Relaxed structures from a DFT study of F on O's site next to Fe on Ga's site in Ga2O3 (C2/m); on the O site with 3 Ga at a mean 1.91 Å and the Ga site with 6 O at a mean 2.00 Å

They can include metastable forms, forms that only their symmetry keeps from distorting, and reference structures, such as a clean host or a free molecule. Many lattices were held, and may come from another functional. Learned potentials proposed many of the starting structures, and made any amorphous part.

A supercell with the defect (1 F, 1 Fe, 67 Ga and 101 O atoms, charge +1, net moment 5 μB), relaxed in HSE06:
170
Lattice="-3.3507 -4.5598 -11.2842 -1.3888 -12.1593 5.641 -10.8679 6.0797 -5.6454" pbc="T T T"
Ga -13.515 1.52 -15.267
O -13.063 -4.56 -13.488
O -13.063 -1.519 -13.491
O -13.058 1.521 -13.494
Ga -10.174 -3.045 -12.94
Ga -10.175 -0.004 -12.949
O -9.188 -1.524 -12.653
O -9.188 -4.569 -12.637
Ga -13.416 -6.074 -12.325
Ga -13.405 -3.037 -12.336
Ga -13.399 0.001 -12.336
O -5.386 -4.566 -11.654
O -11.508 -6.081 -11.639
O -11.516 -3.045 -11.644
O -11.511 -0.002 -11.649
O -7.429 -6.085 -10.958
O -13.58 -7.599 -10.921
O -13.579 -4.563 -10.923
O -7.445 -3.052 -10.918
O -13.567 -1.522 -10.927
Ga -11.677 -10.645 -10.247
Ga -11.706 -7.607 -10.243
Ga -5.536 -6.083 -10.245
Ga -11.704 -4.551 -10.241
Ga -5.556 -3.048 -10.24
Ga -11.677 -1.519 -10.239
Ga -11.683 1.516 -10.239
O -9.778 -7.618 -9.883
O -3.636 -6.079 -9.911
O -9.78 -4.547 -9.887
O -9.764 -1.526 -9.901
O -9.773 1.514 -9.914
Ga -8.848 -6.081 -9.829
Ga -8.768 -9.14 -9.631
Ga -8.765 -3.035 -9.604
Ga -8.783 -0.001 -9.622
O -12.019 -12.158 -9.082
O -12.026 -9.126 -9.089
O -5.913 -7.591 -9.079
O -12.022 -6.079 -9.087
O -5.916 -4.573 -9.083
O -12.025 -3.039 -9.078
O -5.907 -1.531 -9.076
O -12.022 -0.002 -9.08
O -12.009 3.042 -9.084
F -8.313 -6.069 -7.983
O -8.32 -12.183 -7.856
O -8.327 -9.145 -7.847
O -8.338 -3.045 -7.819
O -8.318 0.012 -7.85
Ga -5.444 -13.679 -7.304
Ga -5.443 -10.639 -7.307
Ga -11.581 -9.13 -7.317
Ga -5.421 -7.599 -7.311
Ga -11.589 -6.076 -7.314
Ga -5.435 -4.557 -7.316
Ga -11.564 -3.038 -7.309
Ga -5.442 -1.522 -7.303
Ga -11.568 0 -7.306
Ga -11.559 3.04 -7.307
O -10.582 -7.594 -7.051
O -4.458 -12.158 -7.015
O -10.573 -10.639 -7.019
O -4.45 -9.122 -7.015
O -4.447 -6.074 -7.017
O -10.557 -4.572 -7.043
O -4.454 -3.042 -7.013
O -10.576 -1.52 -7.011
O -10.576 1.519 -7.016
O -10.571 4.561 -7.023
Ga -8.669 -13.697 -6.69
Ga -8.665 -10.692 -6.694
Ga -2.537 -3.04 -6.692
Ga -8.667 -1.484 -6.689
Ga -8.668 1.528 -6.68
Fe -8.71 -7.718 -6.597
Ga -8.716 -4.447 -6.552
O -6.782 -13.687 -6.004
O -6.785 -10.634 -6.006
O -12.901 -9.117 -6.011
O -6.78 -7.578 -6.025
O -12.905 -6.077 -6.01
O -6.807 -4.576 -6.039
O -6.783 -1.526 -6.002
O -6.777 1.519 -6
O -8.832 -12.167 -5.281
O -8.845 -6.048 -5.331
O -2.697 -4.558 -5.282
O -2.699 -1.521 -5.285
O -8.833 0.006 -5.277
O -8.828 3.042 -5.276
O -8.837 -9.153 -5.243
O -8.842 -3.01 -5.237
Ga -6.946 -12.172 -4.589
Ga -6.925 -9.139 -4.575
Ga -13.068 -7.599 -4.601
Ga -6.924 -6.079 -4.612
Ga -6.929 -3.021 -4.579
Ga -6.941 0.011 -4.594
Ga -6.942 3.039 -4.591
O -5.037 -15.207 -4.268
O -5.038 -12.165 -4.271
O -5.026 -9.12 -4.274
O -11.142 -7.596 -4.298
O -5.024 -6.083 -4.281
O -11.153 -4.55 -4.29
O -5.028 -3.045 -4.276
O -11.169 -1.505 -4.267
O -5.032 -0.003 -4.268
O -11.163 1.527 -4.267
Ga -4.053 -13.685 -3.978
Ga -4.049 -10.647 -3.978
Ga -10.196 -9.127 -3.951
Ga -4.034 -7.602 -3.983
Ga -10.173 -6.069 -3.985
Ga -4.036 -4.565 -3.99
Ga -4.04 -1.521 -3.995
Ga -10.174 0.009 -3.976
Ga -10.166 3.041 -3.98
Ga -10.2 -3.021 -3.948
O -7.29 -7.596 -3.457
O -7.276 -4.559 -3.454
O -7.281 -10.65 -3.431
O -7.285 -1.511 -3.438
O -7.281 1.519 -3.429
O -3.584 -13.681 -2.209
O -3.585 -10.645 -2.208
O -9.709 -9.116 -2.196
O -3.584 -7.603 -2.21
O -9.707 -6.074 -2.218
O -3.582 -4.568 -2.216
O -9.71 -3.033 -2.193
O -3.578 -1.527 -2.224
O -3.583 1.515 -2.214
Ga -6.827 -10.642 -1.655
Ga -6.83 -7.598 -1.675
Ga -6.827 -4.559 -1.67
Ga -6.836 -1.519 -1.672
O -5.842 -12.164 -1.371
O -5.841 -9.118 -1.386
O -5.84 -6.079 -1.385
O -11.966 -4.557 -1.381
O -5.841 -3.036 -1.364
Ga -3.927 -9.122 -1.054
Ga -3.927 -6.087 -1.054
Ga -3.913 -3.051 -1.079
Ga -3.912 -0.002 -1.077
Ga -3.931 -12.162 -1.05
Ga -10.052 -7.593 -1.046
Ga -10.057 -4.56 -1.047
O -2.033 -9.125 -0.368
O -8.164 -7.595 -0.37
O -2.041 -6.078 -0.364
O -8.164 -4.556 -0.368
O -2.035 -3.039 -0.367
O -4.093 -10.64 0.358
O -4.092 -7.603 0.357
O -10.219 -6.078 0.354
O -4.092 -4.555 0.354
Ga -2.207 -10.635 1.045
Ga -2.21 -7.594 1.047
Ga -2.204 -4.557 1.045
O -6.421 -9.125 1.364
O -6.415 -6.087 1.369
Ga -5.433 -10.642 1.652
Ga -5.431 -7.611 1.653
O -2.532 -12.159 2.2
O -2.54 -9.118 2.203
O -2.559 -6.072 2.205
Ga -2.08 -12.159 3.976
